Computed values

DFT (LDA) predicts that hexagonal BaHfAs₂ (space group P6₃/mmc, hexagonal) (remark: doubtful: it includes the strain energy of another functional's geometry) has a formation energy of -1.08 eV per atom.
DFT-r2SCAN predicts that a neutral native indium interstitial (Inᵢ) in tetragonal In₉Sn₂Bi (space group P4/mmm, tetragonal) (24-atom supercell, elemental reference states) (remark: doubtful) has a formation energy of 0.26 eV.
DFT-r2SCAN predicts that trigonal TiNb₃C₂As₂ (space group P3m1, trigonal) has a lattice constant a of 3.307 Å, a lattice constant c of 11.88 Å, a density of 7.384 g/cm³, a mean distance to the nearest neighbour of 2.322 Å and a shortest distance between two atoms of 2.189 Å.
PET-OMat-S (machine-learned potential) gives palladium on the platinum site (PdPt) in rhombohedral Pt₂Ni₃ (space group R3̄m, rhombohedral) (1 out of 14) a substitution energy of 0.20 eV.
DFT-HSE06 gives yttrium on the calcium site (YCa) in tetragonal Ca₂Pd₃Al₄Ge (space group P4̄m2, tetragonal) (1 out of 8) a density of states within about 0.4 eV of the Fermi level of 0.380 states/eV per atom.
DFT-PBEsol predicts that antimony on the calcium site (SbCa) in orthorhombic CaCu₃O₄ (space group Cmmm, orthorhombic) (1 out of 4) has a density of states within about 0.4 eV of the Fermi level of 0.358 states/eV per atom, a spin polarisation near the Fermi level of 2.73 %, a net spin moment of the cell of 0.203 μB and a largest spin moment on one atom of 0.188 μB.
PBEsol+DMFT predicts that monoclinic La₂ScTiO₆ (010) (space group P2₁/c, monoclinic) (5.7 Å thick film) has a largest lasting moment of a d shell in the paramagnet of 0.875 μB and a largest instantaneous moment of a d shell of 1.349 μB.
vdW-DF3-opt1 predicts that AlGaBi2V4O16 (space group P1) has a calculated band gap of 1.97 eV.
N12 predicts that monoclinic Ga₂Al₃Sb₅ (space group Cm, monoclinic) has a volume of 28.6 Å³ per atom.
r2SCAN+D3(BJ)-ATM predicts that monoclinic Hg₃Zn₃SeTe₅ (space group Pm, monoclinic) has a calculated widest gap near the Fermi level of 0.291 eV and a calculated gap between filled and empty levels of 0.291 eV.
DFT (LDA) gives neutral interstitial oxygen (Oᵢ) in monoclinic Mg₂Ru₂P (space group C2/m, monoclinic) (30-atom supercell, elemental reference states) (remark: doubtful: it includes the strain energy of another functional's geometry) a formation energy of -2.96 eV.
SevenNet-l3i5 (machine-learned potential) predicts that a neutral Pt-on-W antisite in WPt6In (space group P4/mmm) (32-atom cell, from the pure elements) has a formation energy of 0.89 eV.
DFT-HSE06 gives tetragonal LaRhSn₃ (100) (space group I4mm, tetragonal) (7.1 Å thick film) a work function of 4.11 eV.
DFT-r2SCAN gives rhombohedral Cs₃Li₃As₂ (space group R3̄m, rhombohedral) a lattice constant a of 6.537 Å and a lattice constant c of 22.15 Å.
SevenNet-0 (machine-learned potential) gives a neutral Sr vacancy in SrYAgSe3 (space group P21/m) (24-atom cell, from the pure elements) a formation energy of 4.62 eV.
In the lab, HgS (P3121) shows a band gap of 2.1 eV (red form). HSEsol predicts that orthorhombic HgS (mercuric sulfide) (space group Pmn2₁, orthorhombic) has a calculated band gap of 1.29 eV.
DFT-HSE06 gives a neutral Nb-on-Hf antisite (site 1 of 2) in Hf3Ta2NbC6 (space group P-1) (24-atom cell) a density of states within about 0.4 eV of the Fermi level of 0.237 states/eV per atom.
DFT-r2SCAN predicts that a neutral Ge vacancy (site 2 of 3) in Sn3Ge3Si8 (space group R3m) (42-atom cell, from the pure elements) (remark: doubtful: a label or description may not fit the structure that was computed) has a formation energy of 1.77 eV.
DFT-r2SCAN predicts that orthorhombic InGaAlN₃ (space group Pmm2, orthorhombic) has a lattice constant a of 3.256 Å, a lattice constant b of 3.257 Å, a lattice constant c of 13.95 Å, a density of 5.689 g/cm³, a mean distance to the nearest neighbour of 1.966 Å and a mean distance from N to its 4 nearest neighbours of 2.005 Å.
DFT-HSE06 gives SrCaB4C4 (space group I422) a transverse speed of sound in a polycrystal of 5.527 km/s and an elastic Debye temperature of 811.4 K.
DFT-r2SCAN gives orthorhombic Ir₂Si (100) (space group Pnma, orthorhombic) (10.5 Å thick film) a work function of 4.93 eV.
DFT-r2SCAN gives orthorhombic Ba₂SnBi₂ (100) (space group Cmc2₁, orthorhombic) (7.0 Å thick film) (remark: doubtful) an ionization potential of 2.90 eV.
DFT-HSE06 gives phosphorus on the sulfur site (PS) in monoclinic Cu₂GeSSe₂ (space group Cm, monoclinic) (1 out of 6) a substitution energy of 0.92 eV.
DFT-PBEsol predicts that boron on the nitrogen site (BN) (next to 1 Mo and 5 W) in tetragonal ZrW₂MoN₂ (space group P4mm, tetragonal) (12.5% B doping) has a density of states within about 0.4 eV of the Fermi level of 0.658 states/eV per atom.
SOGGA predicts that scandium on the niobium site (ScNb) (next to 2 Al, 6 Mo and 6 Nb) in monoclinic Nb₆Mo₅Al (space group C2/m, monoclinic) (1 out of 12) has a substitution energy of 0.56 eV.
CHGNet 0.3.0 (machine-learned potential) gives rhombohedral LiSnS₂ (space group R3̄m, rhombohedral) a volume of 20.1 Å³ per atom.
DFT-HSE06 predicts that carbon on the oxygen site (CO) (5-fold site) in YAP (yttrium orthoaluminate) (1 out of 24) has a calculated widest gap near the Fermi level of 2.907 eV, a calculated gap between filled and empty levels of 2.434 eV, a net spin moment of the cell of 2 μB and a largest spin moment on one atom of 1.055 μB.
DFT-PBEsol gives a neutral H interstitial in Ti7Co3 (space group P63mc) (40-atom cell, Ti-rich) a formation energy of -0.55 eV.
DFT-HSE06 predicts that neutral tungsten on the zirconium site (WZr) in monoclinic BaZrWN₄ (space group P2₁/m, monoclinic) (supercell size: 28 atoms) has a mean outward shift of the defect site's first shell of neighbours of -0.112 Å and a largest shift of a host atom of 0.246 Å.
HSE03+SOC predicts that orthorhombic NbPt₂ (100) (space group Immm, orthorhombic) (7.0 Å thick film) has a work function of 4.61 eV.
r2SCANh gives Ce2SO3 (space group Pn-3m) a calculated band gap of 2.31 eV.
r2SCAN+D3(BJ) gives a sheet of Zr3Se4Te2 (space group C2/m) (1 layer) an electron affinity of 5.02 eV.